First-principles data

a-Si$_3$N$_4$ with 4.3 NH$_2$/nm² and 4.3 NH/nm², MoCl5 adsorbed on a full inhibitor layer of benzenethiol (bound by PhSH + NH2* → C6H5S* + NH3; 3.4 per nm²), 1.16 nm² supercell by r2SCAN+rVV10 (remark: not checked against measurements; one patch of a glass that a learned potential made; the slab has a lower form) → molecular adsorption energy (negative if bound) -0.59 eV
clean (0001) facet of Ru, (1,3-cyclohexadiene)(p-cymene)ruthenium adsorbed, 1.01 nm² supercell by r2SCAN+rVV10 (remark: crowded by its periodic images; the adsorbed molecule has a nearly broken bond) → molecular adsorption energy (negative if bound) -3.37 eV
clean (111) facet of Pt, MoF6 adsorbed, 1.07 nm² supercell by rev-vdW-DF2//r2SCAN+rVV10 (remark: this method missed its lab check on desorption; a structure isn't fully relaxed; its electronic state is in doubt) → molecular adsorption energy (negative if bound) -0.38 eV
amorphous SiO2 with 4.1 OH per nm², trichloro(propyl)silane adsorbed, 1.45 nm² cell by r2SCAN+rVV10 (remark: not checked against measurements; one patch of a glass that a learned potential made; the slab has a lower form) → molecular adsorption energy (negative if bound) -0.82 eV
clean (110) facet of Mo, trimethoxy(phenyl)silane adsorbed, 1.12 nm² supercell by r2SCAN+rVV10 (remark: crowded by its periodic images) → molecular adsorption energy (negative if bound) -4.49 eV
clean (110) facet of W, HfCl4 adsorbed on a full inhibitor layer of trimethoxy(propyl)silane (bound by Si(nPr)(OMe)3 → SiC5H13O2* + CH2O* + ½ H2; 2.0 per nm²), less one molecule per cell,, 1.48 nm² supercell by r2SCAN+rVV10 (remark: not checked against measurements; the reference layer relaxed to a lower form) → molecular adsorption energy (negative if bound) -2.69 eV
pristine (100) surface of TiN, MoO2Br2 adsorbed on a full inhibitor layer of butanethiol (bound by BuSH → C4H9S* + ½ H2; 5.6 per nm²), 1.78 nm² supercell by rev-vdW-DF2//r2SCAN+rVV10 (remark: not checked against measurements; the reference layer relaxed to a lower form) → molecular adsorption energy (negative if bound) -0.34 eV
bare Cu(111), TiBr4 adsorbed, 0.88 nm² cell by RPBE//r2SCAN+rVV10 (remark: not checked against measurements) → molecular adsorption energy (negative if bound) 0.53 eV
amorphous HfO2 with 6.7 OH per nm², MoOCl4 adsorbed, 1.19 nm² cell by HSE06-D3(BJ)//r2SCAN+rVV10 (remark: not checked against measurements; includes a rearrangement of the surface; one patch of a glass that a learned potential made) → molecular adsorption energy (negative if bound) -2.26 eV
amorphous Ta2O5 with 4.7 OH per nm², tricarbonyl(trimethylenemethane)ruthenium adsorbed on a full inhibitor layer of aniline (bound by aniline + OH* → C6H6N* + H2O; 3.9 per nm²), 1.27 nm² cell by HSE06-D3(BJ)//r2SCAN+rVV10 (remark: not checked against measurements; one patch of a glass that a learned potential made; the slab has a lower form) → molecular adsorption energy (negative if bound) -0.56 eV
non-crystalline Al$_2$O$_3$ with 7.2 surface OH groups per square nanometer, isopropoxodimethylaluminium adsorbed on a full inhibitor layer of (dimethylamino)trimethylsilane (bound by SiMe3(NMe2) + H* → SiC3H9* + C2H7N; 2.7 per nm²), 1.11 nm² supercell by ωB97M-V//r2SCAN+rVV10 (remark: not checked against measurements; one patch of a glass that a learned potential made; the slab has a lower form) → molecular adsorption energy (negative if bound) -1.44 eV
hydroxylated m-ZrO$_2$(-111) slab carrying 4.5 bridging OH per nm², (cyclopentadienyl)tris(dimethylamido)hafnium adsorbed, 1.33 nm² supercell by ωB97M-V//r2SCAN+rVV10 (remark: not checked against measurements; a lower, reacted state exists; includes a rearrangement of the surface) → molecular adsorption energy (negative if bound) -1.57 eV